PET-OMat-S (machine-learned potential) gives Mg12Ag2AlGa in Cmmm a polycrystalline transverse sound velocity of 2.330 km s⁻¹ and an elastic Debye temperature θD of 281.5 K.

GGA-PBEsol predicts that InGa3N3As in Cm has a polycrystalline transverse sound velocity of 2.874 km s⁻¹ and an elastic Debye temperature θD of 389.1 K.

r²SCAN gives BaSrMgS2I2 in I4mm a polycrystalline transverse sound velocity of 2.116 km s⁻¹ and an elastic Debye temperature θD of 223.2 K.

PET-OMAD-S (machine-learned potential) predicts that Pt6AgAu3Cu4 in P1 has a polycrystalline transverse sound velocity of 1.577 km s⁻¹ and an elastic Debye temperature θD of 217.7 K.

SevenNet-l3i5 (machine-learned potential) gives Cd4FeOTeSe3 in P1 a polycrystalline transverse sound velocity of 1.454 km s⁻¹ and an elastic Debye temperature θD of 164.3 K.

r²SCAN gives Ba3Zn2NiO6 in C2 a polycrystalline transverse sound velocity of 2.457 km s⁻¹ and an elastic Debye temperature θD of 320.9 K.

EAM (force field) gives TiCo7Ni in Imm2 a polycrystalline transverse sound velocity of 2.691 km s⁻¹ and an elastic Debye temperature θD of 395.5 K.

PET-OMat-S (machine-learned potential) predicts that ordered Ba0.25Sr0.75Ir in Pm has a polycrystalline transverse sound velocity of 1.562 km s⁻¹ and an elastic Debye temperature θD of 169.4 K.

PET-OMat-S (machine-learned potential) gives ordered K0.25Rb0.75LiTe in I4mm a polycrystalline transverse sound velocity of 1.737 km s⁻¹ and an elastic Debye temperature θD of 180.1 K.

MACE-MPA-0 (machine-learned potential) predicts that MnCr3Ga2 in Amm2 has a polycrystalline transverse sound velocity of 3.551 km s⁻¹ and an elastic Debye temperature θD of 497.7 K.

MACE-MPA-0 (machine-learned potential) predicts that Ti2CoNiPt4Al4 in Cm has a polycrystalline transverse sound velocity of 2.422 km s⁻¹ and an elastic Debye temperature θD of 333.5 K.

PET-MAD-S 1.6 (machine-learned potential) gives BaSnPbTe3 in C2/m a polycrystalline transverse sound velocity of 1.779 km s⁻¹ and an elastic Debye temperature θD of 176.9 K.

PET-MAD-S 1.6 (machine-learned potential) predicts that Y9Zn2Ga in Cmmm has a polycrystalline transverse sound velocity of 2.364 km s⁻¹ and an elastic Debye temperature θD of 256.9 K.

MACE-MPA-0 (machine-learned potential) predicts that Sr4Ni4SbAs3N2 in P1 has a polycrystalline transverse sound velocity of 1.867 km s⁻¹ and an elastic Debye temperature θD of 229.9 K.

PET-OMat-S (machine-learned potential) gives Ir2Rh3NiPt in P-1 a polycrystalline transverse sound velocity of 2.896 km s⁻¹ and an elastic Debye temperature θD of 398.6 K.

EAM (force field) predicts that Ni6Co5Pt in Pm has a polycrystalline transverse sound velocity of 2.585 km s⁻¹ and an elastic Debye temperature θD of 385.6 K.

LDA predicts that Cr4Ru8Be3Sn in Pm-3m has a polycrystalline transverse sound velocity of 3.323 km s⁻¹ and an elastic Debye temperature θD of 483.3 K.

GGA-PBEsol gives InAlTe3 in P2_1/c a polycrystalline transverse sound velocity of 1.371 km s⁻¹ and an elastic Debye temperature θD of 141.9 K.

MACE-MPA-0 (machine-learned potential) predicts that ordered FeSi0.25Ge0.75 in Im-3m has a polycrystalline transverse sound velocity of 3.253 km s⁻¹ and an elastic Debye temperature θD of 483.9 K.

PET-MAD-S 1.6 (machine-learned potential) gives La5TlSeS3 in Cm a polycrystalline transverse sound velocity of 2.300 km s⁻¹ and an elastic Debye temperature θD of 252.8 K.

r²SCAN gives YSc3GeBiTe2 in Pm a polycrystalline transverse sound velocity of 2.608 km s⁻¹ and an elastic Debye temperature θD of 290.5 K.

SevenNet-l3i5 (machine-learned potential) gives ordered GdTa0.5Nb0.5O4 in P2 a polycrystalline transverse sound velocity of 2.816 km s⁻¹ and an elastic Debye temperature θD of 398.9 K.

MACE-MPA-0 (machine-learned potential) gives Rh2Ir5Pt in C222 a polycrystalline transverse sound velocity of 3.090 km s⁻¹ and an elastic Debye temperature θD of 421.8 K.

MACE-MPA-0 (machine-learned potential) predicts that CsRbCdNiF6 in F-43m (remark: not the ground state) has a polycrystalline transverse sound velocity of 2.487 km s⁻¹ and an elastic Debye temperature θD of 322.0 K.

PET-OMAD-S (machine-learned potential) gives ordered Cd0.2Hg0.2Mg0.1Zn0.5Se in Pm a polycrystalline transverse sound velocity of 1.822 km s⁻¹ and an elastic Debye temperature θD of 208.1 K.

MACE-MPA-0 (machine-learned potential) predicts that V4Ru8GaSi3 in Pmmm has a polycrystalline transverse sound velocity of 3.541 km s⁻¹ and an elastic Debye temperature θD of 499.2 K.

PET-OMat-S (machine-learned potential) gives Sc4Ta2BC3 in P1 a polycrystalline transverse sound velocity of 3.666 km s⁻¹ and an elastic Debye temperature θD of 487.7 K.

GGA-PBEsol predicts that CoCuInSb in Pmn2_1 has a polycrystalline transverse sound velocity of 2.294 km s⁻¹ and an elastic Debye temperature θD of 301.6 K.

PET-MAD-S 1.6 (machine-learned potential) gives Li2RaGeTeSe3 in Cm a polycrystalline transverse sound velocity of 1.594 km s⁻¹ and an elastic Debye temperature θD of 172.9 K.

GGA-PBEsol predicts that LaBS3 in P21/m has a polycrystalline transverse sound velocity of 2.095 km s⁻¹ and an elastic Debye temperature θD of 254.1 K.

PET-OMAD-S (machine-learned potential) gives ordered Hf0.25Ti0.75In0.5Al0.5 in I4mm a polycrystalline transverse sound velocity of 2.795 km s⁻¹ and an elastic Debye temperature θD of 355.4 K.

r²SCAN predicts that ordered In0.25Al0.75As0.5Sb0.5 in Cm has a polycrystalline transverse sound velocity of 2.721 km s⁻¹ and an elastic Debye temperature θD of 299.0 K.